DFT results

With HSE06 on r2SCAN geometries, we obtain for an O atom (neighbours In at 2.04 Å (which has 5 O), In at 2.04 Å (5 O), In at 2.13 Å (6 O); 2.35 Å from the defect) at an O vacancy (charge +2; the missing O was bonded to 3 In and 1 Zn; nearest metals In at 2.3 Å, In at 2.7 Å, Zn at 2.7 Å, In at 2.8 Å and In at 3.4 Å) in In-Ga-Zn oxide (amorphous, 5:1:3 metal atomic ratio) (remark: such values missed their lab check; a learned potential made the glass; includes a lasting rearrangement of the glass) a nuclear quadrupole coupling constant C_Q of ¹⁷O of 5.95 MHz and an electric-field-gradient (EFG) asymmetry η of 0.16. Calculations on CHCHCHC adsorbed on Ir(211) with rev-vdW-DF2 (remark: this method missed its lab check) yield a formation energy referenced to gas-phase CH4 and H2 of 3.04 eV. Calculations on the reaction RuO4 → RuO3* + O* at a full inhibitor layer of N,N-dimethylaniline (bound by PhNMe2 → C8H10N* + ½ H2; 1.9 per nm²), less one molecule per cell, on bare (0001) face of ruthenium (1.57 nm² slab cell, gas phase at 10 Pa) with transition-state theory on rev-vdW-DF2//r2SCAN+rVV10 (remark: not checked against measurements; an unconfirmed saddle; its electronic state is in doubt; with estimated vibrations) yield a log10 of the site-normalized net reaction rate in s⁻¹ at 150 °C, with competing channels neglected of 4.3, a log10 of the site-normalized net reaction rate in s⁻¹ at 250 °C, with competing channels neglected of 4.3 and a log10 of the site-normalized net reaction rate in s⁻¹ at 350 °C, with competing channels neglected of 4.2. With r2SCAN+rVV10, we obtain for the reaction GeH2* → GeH* + H* (decomposition of an adsorbed fragment; the group's H moves to a surface Ge atom that is bonded to its site) bridging neighbouring atoms of two dimers in one row (Si and Si) on otherwise clean Si0.5Ge0.5(001)-2×1, strained to the lattice of Si (−2.0%) (2.36 nm² cell) (remark: one random arrangement of the alloy) a d(H–Ge) at the TS (bond formed) of 1.75 angstrom, a TS bond length of the Ge–H bond that is cleaved of 1.94 angstrom and a lower-bound estimate of the transition structure's imaginary frequency of 385 cm-1. With harmonic transition-state theory on rev-vdW-DF2, we obtain for the elementary step AlH(N(CH3)2)* → Al(N(CH3)2)* + H* over W(110) (remark: this method missed its lab check on barriers) a log10 of the rate constant of the forward reaction in s⁻¹ at 200 °C of 12.4, a log10 of the rate constant of the forward reaction in s⁻¹ at 300 °C of 12.6, a log10 of the rate constant of the forward reaction in s⁻¹ at 400 °C of 12.7 and a log10 of the reverse rate constant in s⁻¹ at 300 °C, per site at unit coverages of 10.3. With DD-r2SCAN, we obtain for Os on Si's site in 4H-SiC in P63mc (in its lowest form at each charge) (remark: not checked against measurements) a relaxation volume for q = -1, E_F at the VBM of 7.0 Å3, a relaxation volume of the defect with charge -1, electron chemical potential at the CBM of 6.5 Å3, a biaxial strain coefficient of the formation energy ((001) plane, tensile strain positive) in charge state -1, Fermi energy at the valence-band maximum of -113 meV/% and a rate of change of formation energy with axial tensile strain, stress applied along [100] only, charge -1, electron chemical potential at the valence band maximum of -45 meV/%. Calculations on antimony substituting for boron in cubic boron arsenide (charge state +1, 1 unpaired electron, free-carrier scattering neglected, defect concentration 1 × 10²⁰ cm⁻³) with r2SCAN + T-matrix and Boltzmann transport (remark: this method missed its lab check on dopants that give free carriers; leaves out scattering by the defect's spin or reorientation) yield a lattice thermal conductivity κ_L at 200 K of 128 W/m·K, a lattice thermal conductivity κ_L at 400 K of 98.6 W/m·K and a lattice thermal conductivity κ_L at 600 K of 83.5 W/m·K. Calculations on the gas-phase reaction Al(CH3CH(CH3)O)I2 → Al(CH3CH(CH3)O)I + I with optB88-vdW//PBE0-D3(BJ) (remark: not checked against measurements) yield a 298 K enthalpy of reaction of 311.2 kJ/mol.